Simulation summary

r²SCAN gives Al substituting for Cd (site 5 of 5) in Cd5Zn2S7 (P1) (1 in 10) a substitution energy of 0.28 eV.
HISS gives a (100)-oriented surface of Cd₃Zn₂S₃Se₂ (#44) (thickness t = 6.0 Å) a theoretical smallest direct gap of 2.759 eV.
PET-MAD-S 1.6 (machine-learned potential) gives Al₅SiAs₂Sb₄ (#1) (close dopant pair) an interaction energy of the pair (negative for attraction) of 0.224 eV.
Stillinger-Weber (force field) gives ZnCd₃STe₃ (#160) a bulk modulus of 50 GPa.
SevenNet-l3i5+D3(BJ) (machine-learned potential) gives AgAu₃In₄O₈ (#166) a volume of 15.1 Å³ per atom.
HSE06+D3(BJ) gives a 2D sheet of Mo₄ReS₈Se₂ (#8) (2-layer) a work function of 4.07 eV.
HSEsol gives the (010) surface of Fr2Tl3I5 (C2/m) (7.6 Å film) an ionization potential of 5.23 eV.
GGA-PBEsol gives the (10-10) surface of BaCa6 (R-3) (14.2 Å film) a work function of 2.72 eV.
PBEsol+DMFT predicts that Zr6FeAs2 (P-62m) has a largest lasting moment of a d shell in the paramagnet of 0.354 μB, a largest instantaneous moment of a d shell of 1.796 μB and a mass enhancement of the quasiparticles of 1.093.
mBEEF gives a (010)-oriented surface of Ba₄SbBr₅ (#12) (thickness t = 9.8 Å) an ionization potential of 4.22 eV.
HSEsol+SOC predicts that a (110)-oriented surface of RhPt₂Ni₂Al₅ (#123) (thickness t = 8.3 Å) has a density of states within about 0.2 eV of the Fermi level of 0.282 states/eV per atom.
r²SCAN gives Zr₂PtGe₂ (#12) a volume of 18.1 Å³ per atom.